Computed values

interstitial H near the interface of amorphous Al2O3 on amorphous InGaZnO4, 2.1 Å into the amorphous InGaZnO4 from interface 1, bonded to 1 O at charge +1, bonded to 1 Zn at charge -1 / hybrid DFT (HSE06) (remark: one site in one model) / net spin moment (charge state -1) 0.00 μB / length of the H atom's shortest bond, to Zn (charge state -1) 1.661 Å / intrinsic atomic orbital (IAO) charge of the H atom (charge state -1) -0.38 e
a-InGaZnO₄ at a low density of 5.53 g/cm³, Ga atom (bonded to 4 O at 1.85 to 1.91 Å), no defects, quench #1 / r²SCAN with semicore states (remark: such values missed their lab check; a learned potential made the glass) / quadrupole coupling C_Q of ⁷¹Ga 15.0 MHz
amorphous TiO₂ surface bearing 4.1 OH groups per nm², MoCl5 adsorbed on a full inhibitor layer of bis(dimethylamino)dimethylsilane (bound by SiMe2(NMe2)2 + H* → SiC4H12N* + C2H7N; 2.0 per nm²), less one molecule per cell,, slab cell with a surface area of 1.46 nm² / r²SCAN+rVV10 (remark: not checked against measurements; one patch of a glass that a learned potential made) / molecular adsorption energy (negative if bound) -1.54 eV
slab model of the monoclinic HfO₂ (011) surface (P21/c, free-standing, 8 cation layers), biaxial strain ε = +3%, bare surfaces / PBEsol in Quantum ESPRESSO on r²SCAN+rVV10 geometries (remark: not checked against measurements) / surface energy (mean of both faces, relative to the equally strained crystal) 1.49 J/m²
clean Ru(0001), inhibitor layer of 1-hexene (bound by BuCHCH2 → C6H11* + ½ H2), slab cell with a surface area of 1.57 nm² / rev-vdW-DF2//r²SCAN+rVV10 (remark: r2SCAN+rVV10 missed its lab check on layers' densities and losses) / reaction energy per added molecule (from 0 to 0.6 per nm²) -1.56 eV / reaction energy per added molecule (from 0.6 to 1.3 per nm²) -1.52 eV / reaction energy per added molecule (from 1.3 to 1.9 per nm²) -1.54 eV / reaction energy per added molecule (from 1.9 to 2.5 per nm²) -1.27 eV / reaction energy per added molecule (from 2.5 to 3.2 per nm²) -0.69 eV / reaction energy per added molecule (from 3.2 to 3.8 per nm²) -1.34 eV
clean Cu(111), reaction Mo(NMe2)4 → Mo(NMe2)3* + NMe2* (Mo(NMe2)4 = tetrakis(dimethylamido)molybdenum), 0.88 nm² supercell, gas pressure 10 Pa / transition-state theory on optB88-vdW//r²SCAN+rVV10 (remark: r2SCAN+rVV10 missed its lab check on sticking probabilities; crowded by its periodic images; the product can fall back, so it assumes a further step that takes 1 s; the saddle may be that of another motion) / log10 of the net rate per site in s⁻¹, ignoring competing reactions (150 °C) 1.6 / log10 of the net rate per site in s⁻¹, ignoring competing reactions (250 °C) -1.8 / log10 of the net rate per site in s⁻¹, ignoring competing reactions (350 °C) -4.1 / log10 of the net rate per site in s⁻¹, ignoring competing reactions (450 °C) -5.7
amorphous Al₂O₃ surface bearing 7.2 OH groups per nm², reaction Hf(OiPr)4 → Hf(OiPr)3* + OiPr* (Hf(OiPr)4 = tetraisopropoxohafnium), slab cell with a surface area of 2.22 nm² / optB88-vdW//r²SCAN+rVV10 (remark: not checked against measurements; one patch of a glass that a learned potential made; other bonds change too; the slab has a lower form) / reaction energy (from the separated reactants to the adsorbed products) -2.92 eV
zinc-blende GaAs (F-43m), As on Ga's site next to O on As's site, charge -1, Cs symmetry, atom: the defect's O, with 2 Ga as neighbours / DFT (r2SCAN) (remark: may depend on the cell's size and k-points) / bond angle Ga-O-Ga 133 degrees
isolated neutral C–O atom pair, head-on approach along the lowest potential curve found, at the stated c.m. energy / scalar-relativistic MP2 (remark: not checked against measurements) / distance of closest approach (at 1000 eV) 0.2164 Å / distance of closest approach (at 3000 eV) 0.1175 Å
α-cristobalite SiO2(101) with 4.9 single silanols per nm², reaction O-Sn(NMe2)3* + OH → O-Sn(NMe2)2(OH)* + NMe2 (ligand's substitution by a radical; following O-H* + Sn(NMe2)4 → O-Sn(NMe2)3* + HNMe2; the grafted Sn is bonded to one O of the surface), 1.63 nm² cell / HSE06-D3(BJ)//r²SCAN+rVV10 (remark: not checked against measurements; an electron probably moves on adsorption; the surface has already gained unpaired spins) / adsorption energy before reaction (negative if bound) -1.93 eV
product complex of the gas-phase oxygen transfer Ru(PhEt) + N2O → RuO(PhEt) + N2, triplet; PhEt: ethylbenzene / ωB97X-D3(BJ) / Ru-N distance (additional bond between the two reactants) 2.07 Å / Ru-N Mayer bond order (additional bond between the two reactants) 0.40 / total Hirshfeld charge on the first reactant's atoms 0.36 e / net spin population on the first reactant's atoms 1.13
one Mn atom on free-standing graphene with a six-atom hole (one ring) whose 6 rim atoms each carry one F / RPBE on r²SCAN+rVV10 geometries (remark: the same calculation in r2SCAN+rVV10 missed its lab check; the top is a crossing of two electronic states) / energy relative to the free atom (at the transition state for passing through) 1.30 eV / energy relative to an adatom on the pristine sheet (at the transition state for passing through) 1.07 eV
CH2CO adsorbed on Mo(321) / r²SCAN+rVV10//rev-vdW-DF2 (remark: the same calculation in rev-vdW-DF2 missed its lab check on binding energies) / harmonic free energy of adsorption at 10 Pa (200 °C) -1.97 eV / harmonic free energy of adsorption at 10 Pa (300 °C) -1.69 eV / harmonic free energy of adsorption at 10 Pa (400 °C) -1.42 eV
polar orthorhombic (Pca21) Hf0.5Zr0.5O2 with Ni on 9.38% of the cation sites and compensating vacancies on 4.69% of the O sites, stress-free, one quasi-random Zr15Hf14Ni3O61 cell / r²SCAN+rVV10 (remark: not checked against measurements) / lattice constant a 5.211 Å / lattice constant b 5.034 Å / lattice constant c 5.064 Å
the gas-phase dissociative ionization e⁻ + Bi(OH)3 → Bi(OH)2 + OH⁺ + 2 e⁻ / PBE0-D3(BJ)//ωB97X-D3(BJ) (remark: not checked against measurements) / thermochemical threshold energy at 0 K 16.24 eV
non-crystalline RuO₂ skin on Ru(0001) carrying 3.8 OH groups per nm² (native oxide of ruthenium, modelled), acetic acid adsorbed, slab cell with a surface area of 1.57 nm² / optB88-vdW//r²SCAN+rVV10 (remark: not checked against measurements; its electronic state is in doubt; one patch of a glass that a learned potential made) / molecular adsorption energy (negative if bound) -1.36 eV
YMgPd (P-62m), r2SCAN-optimized geometry / LAK + Boltzmann transport with a constant mean free path (remark: the same calculation in r2SCAN missed its lab check; the mean Hall coefficient's sign depends on the scattering that is assumed; so anisotropic that a polycrystal's value can lie far from the mean) / ordinary weak-field Hall coefficient at 295 K (negative if electron-like) (field along a) -0.772 ×10⁻¹⁰ m³/C / ordinary weak-field Hall coefficient at 295 K (negative if electron-like) (field along c) -1.44 ×10⁻¹⁰ m³/C / ordinary weak-field Hall coefficient at 295 K (negative if electron-like) (averaged over directions) -0.995 ×10⁻¹⁰ m³/C
the first transition state in the aqueous cleavage of the Si-Si bond of SiH2(OH)-SiH(SiH3)2 (a cluster model of silicon) by water, 3 further explicit waters, in pure water, direct path with no adduct; at this point: Si-O forms, Si-Si breaks and H transfer / B3LYP-D4/C-PCM / Si-Si distance (bond to the leaving group) 2.927 Å / magnitude of the imaginary frequency 66 cm-1 / Si-O distance (forming bond) 1.728 Å / angle between the forming bond and the bond to the leaving group 168 degrees
one N atom replacing one O atom in amorphous In-Ga-Zn oxide (In:Ga:Zn atomic ratio 10:1:1), at the oxygen site with four indium nearest neighbours at 2.11, 2.18, 2.20 and 2.44 Å prior to defect formation / HISS (remark: a learned potential made the glass; not checked against measurements, and a related check on crystals missed; a single hole may be bound too weakly; one site in one model) / effective correlation energy U -0.26 eV
O interstitial in 1:2:1 (In:Ga:Zn) amorphous In-Ga-Zn oxide, at a site where it rests at charge 0 as a peroxide ion, with O bonded to Zn at 2.04 Å, Zn at 2.04 Å, Zn at 2.05 Å, and O bonded to Ga at 2.01 Å, In at 2.20 Å / HSE06 (relaxed in HSE06) (remark: a learned potential made the glass; not checked against measurements, and a related check on crystals missed; the RPA puts such levels lower in energy; one site in one model; includes a lasting rearrangement of the glass) / transition level below conduction band (0/-2) 1.15 eV
adsorbate-free Ru(0001) against non-crystalline Si₃N₄ with 4.3 NH₂ and 4.3 NH per square nanometre, initial uptake of tricarbonyl(2,3-dimethylbutadiene)ruthenium after the inhibitor trimethoxy(propyl)silane (100 Pa; a layer with a one-molecule gap in each cell wherever it stays), precursor gas at 10 Pa / transition-state theory on r²SCAN+rVV10 (no better than guessing on published processes) (remark: this method missed its lab check on sticking probabilities; first steps on ideal surfaces, not a film's selectivity; one patch of a glass that a learned potential made; the slab has a lower form; this approach missed its lab check on selectivity; uptake on Ru(0001) is rough) / log10 of the uptake rate on Ru(0001) over that on Si3N4 (150 °C) 17.0 / log10 of the uptake rate on Ru(0001) over that on Si3N4 (250 °C) 14.6 / log10 of the uptake rate on Ru(0001) over that on Si3N4 (350 °C) 12.9
gaseous SiI, name: iodosilylidyne radical / PBE0-D3(BJ)//ωB97X-D3(BJ) (remark: not checked against measurements) / vertical ionization energy 7.38 eV / vertical electron affinity 1.38 eV / adiabatic electron affinity 1.57 eV / anion vertical detachment energy 1.67 eV
attack of aqueous HF₂⁻, accompanied by NH₄⁺, that breaks the Ge–Ge bond of the Ge cluster model GeH₂(GeH₃)-GeH₃, extra explicit H2O: 3, etchant: 1 mol/L, preassociated, pathway: direct, no adduct / LC-ωPBE-D3(BJ)/SMD//B3LYP-D4 (remark: this method missed its lab check) / Gibbs energy of the reactant complex relative to the separated reactants (25 °C) 23.8 kJ/mol / Gibbs energy of the first intermediate relative to the separated reactants (with the bond broken and a new group on the center, 25 °C) 167.6 kJ/mol / Gibbs energy of the second intermediate relative to the separated reactants (with the bond broken and a new group on the center, 25 °C) 166.8 kJ/mol / Gibbs energy of the product complex relative to the separated reactants (25 °C) 34.4 kJ/mol
Si₀.₅Ge₀.₅(100)-(2×1) with its dimer atoms each bearing one F, etch step (*Ge)(*GeF)(*Si)SiF → the surface without it + SiF2(g) (SiF2 leaving, with its neighbour's F), starting geometry around one Si atom: bonds of 1.59 Å (Si-F), 2.36 Å (Si-Si), 2.39 and 2.47 Å (Si-Ge), in a cell of 1.22 nm² / RPBE//r²SCAN+rVV10 (remark: r2SCAN+rVV10 missed its lab check on barriers; for the first to leave a perfect terrace; one random arrangement of the alloy; other bonds change too; the products lie above the transition state; the saddle covers only part of the step; the saddle may be that of another motion) / overall barrier (largest rise from any state to a later one, desorption included) 2.36 eV
gas-phase dissociation OEt → MeCHO + H, parent molecule: ethoxyl radical / r²SCAN-D4//ωB97X-D3(BJ) (remark: not checked against measurements; a structure keeps a stray imaginary mode) / bond dissociation energy at 0 K 0.86 eV
TiN(100) (clean surface), reaction MoCl5 → MoCl4* + Cl* at a full inhibitor layer of pyridine (bound by pyridine → C5H4N* + ½ H2; 4.5 per nm²), 1.78 nm² supercell, gas pressure 10 Pa / transition-state theory on rev-vdW-DF2//r²SCAN+rVV10 (remark: not checked against measurements; each molecule is taken to wait as the bound ion; from a constrained structure, not a true saddle; the top may be a constrained point on the way into the layer; with estimated vibrations) / log10 of the reverse rate constant in s⁻¹ (400 °C) 8.2
fluorite-type CoSi2 (Fm-3m), Mo on Co's site / DFT (r2SCAN) (remark: not checked against measurements) / relaxation volume 10.0 Å³ / slope of the formation energy with tensile biaxial strain in the (001) plane (minimum over orientations) -298 meV/% / slope of the formation energy with tensile biaxial strain in the (001) plane (maximum over orientations) 2 meV/% / slope of the formation energy with tensile strain under uniaxial stress along [100] (minimum over orientations) -93 meV/% / slope of the formation energy with tensile strain under uniaxial stress along [100] (maximum over orientations) 94 meV/%
clean Ag(111), ordered monolayer of the thiol C18H38S (R-SH → RS* + ½ H2, R = octadecyl), grafting density 4.63 molecules/nm², 1 per simulation cell / optB88-vdW on rev-vdW-DF2 geometries (remark: not checked against measurements; noisy by about 0.05 eV) / work function of the uncoated surface 4.79 eV
gaseous AuMe(OH2) / PBE0-D3(BJ) / dipole moment 4.27 D / HOMO energy -6.50 eV / calculated HOMO-LUMO gap 5.38 eV / zero-point energy 159.2 kJ/mol / standard entropy at 298 K 332 J/(mol K) / harmonic wavenumber of the strongest infrared band 471 cm-1
Pt (platinum) (Fm-3m), Ir on Pt's site at the intrinsic stacking fault on (111) / PBEsol on r²SCAN geometries (remark: not checked against measurements) / segregation energy (on the site nearest the fault plane, negative if bound) 0.025 eV / segregation energy (on the lowest site near the fault, negative if bound) -0.019 eV
MoO₂(NH)Br* rearrangement to MoO₂(HBr)N* over Mo/N-terminated β-Mo₂N(001) / rev-vdW-DF2 (remark: a reactant or product has no intact minimum) / N-H distance in the transition state (breaking bond) 1.66 Å / Br-H distance in the transition state (forming bond) 1.54 Å / magnitude of the transition state's imaginary frequency (rigid slab) 114 cm-1 / net Bader charge on the adsorbate in the transition state -1.55 e / zero-point correction to the forward barrier -0.16 eV
amorphous In₂O₃ (a-In₂O₃), O atom (bonded to 4 In; 3.46 Å from the defect) at interstitial H (charge +1; as a hydroxyl; nearest metals In at 2.6 Å, In at 2.6 Å, In at 2.7 Å, In at 3.1 Å and In at 3.3 Å) / DFT (r2SCAN) (remark: not checked against measurements; a learned potential made the glass; without the cell's charged background, about 0.2 eV higher per unit of positive charge; with the core hole its sign may differ) / initial-state O 1s binding-energy shift (relative to its element's mean in the defect-free film) -0.38 eV / initial-state O 1s binding-energy shift (relative to the same atom without the defect) -0.26 eV